reaction Ru(cymene)(chd)* → Ru(cymene)* + chd* on Ru(0001) precovered with 5.0 O per nm², 1.59 nm² cell, chd: 1,3-cyclohexadiene, cymene: p-cymene
functional: r2SCAN+rVV10//rev-vdW-DF2
remark: the same calculation in rev-vdW-DF2 missed its lab check on clean surfaces' barriers; the barrier may be too high, as the path starts above the reactants' lowest state; the path may rise further; only an estimate, as no saddle converged
intrinsic activation energy of the surface step, from the adsorbed reactant: 1.45 eV